Compound; System; Functional; Remark; Result
a-In–Ga–Zn–O with cation ratio In:Ga:Zn = 1:2:1; "Ga atom (neighbours O at 1.86, 1.87 and 1.90 Å; H at 1.57 Å; nearest metal Zn at 2.99 Å; 1.57 Å from the defect) at an O vacancy holding two H (charge +2; as one H on metal and a hydroxyl; the missing O was bonded to 2 Ga and 1 Zn; nearest metals Ga at 1.6 Å, Zn at 2.7 Å, Ga at 2.8 Å, Ga at 2.8 Å and Ga at 3.1 Å)"; HSE06 on r²SCAN geometries; "such values missed their lab check; a learned potential made the glass"; "quadrupole coupling C_Q of ⁷¹Ga 28.5 MHz; field-gradient asymmetry η 0.75"
reaction HfCp2Cl2* → Hf(cyclo[CCHCHCHCH])CpCl2* + H* on Si-terminated HfSi(210) (axes b < c < a); -; harmonic transition-state theory on r²SCAN+rVV10//rev-vdW-DF2; the same calculation in rev-vdW-DF2 missed its lab check on barriers; "log10 of the forward rate constant in s⁻¹ (200 °C) 5.8; log10 of the forward rate constant in s⁻¹ (300 °C) 7.0; log10 of the forward rate constant in s⁻¹ (400 °C) 7.8; log10 of the reaction probability per collision from the gas (300 °C) 0.0"
freestanding rutile-type TiO₂ (P42/mnm) nanosheet with (001) faces and a thickness of 10 cation layers; 2×2 supercell, 3 × (O adsorbed as peroxide) per 84 Å² cell on each surface; r²SCAN+rVV10; not checked against measurements; "surface energy (mean of both faces, relative to the crystal and free O2 at 0 K) 1.83 J/m²; energy change from the bare film (per O added as a peroxide, taking up O2, negative if favorable) 0.289 eV; magnitude of the difference between its faces' vacuum levels 0.01 eV; change in ionisation energy from the bare film (from the bulk band edge, mean of both faces) 1.10 eV"
the reaction CH3CCHCCH* → CH3CCHC* + CH* on Al-terminated Ni2Al3(10-11); -; rev-vdW-DF2; not checked against measurements; reaction energy (each species adsorbed separately) -0.90 eV